Calculated properties

compound; theory; result
adsorbed Ta(HBr)NBr4 species on the N-terminated (10-11) facet of ε-phase TaN; rev-vdW-DF2; "nearest-neighbor distance from adsorbate Ta to surface Ta 3.40 angstrom; d(Br_ads–Ta_surf), shortest 2.75 angstrom; d(N_ads–Ta_surf), shortest 2.09 angstrom; longest Ta-Br bond length in the adsorbate 3.14 angstrom; d(Br–H) in the adsorbate 1.45 angstrom; d(Ta–N) in the adsorbate 1.81 angstrom"
Ta(CH2)(CH3) adsorbed on Al-terminated Al3Ta(110); rev-vdW-DF2; "nearest-neighbor distance from adsorbate Ta to surface Ta 2.63 angstrom; d(Ta_ads–Al_surf), shortest 2.72 angstrom; d(C_ads–Al_surf), shortest 2.15 angstrom; longest Ta-C bond length in the adsorbate 2.27 angstrom; longest C-H bond length in the adsorbate 1.11 angstrom"